| Compound | Symmetry | Functional | Density of states N(E) averaged over approximately EF ± 0.4 eV [states/eV per atom] |
|---|---|---|---|
| Ga5N4P | R3m | HSE | 0.032 |